Simulation summary

## In3AlSb3As [R3m, #160]
revPBE+D3(BJ) results
remark: doubtful: it includes the strain energy of another functional's geometry
mixing enthalpy with respect to P-43m In4Sb3As and P-43m Al4Sb3As: 6.222 meV/atom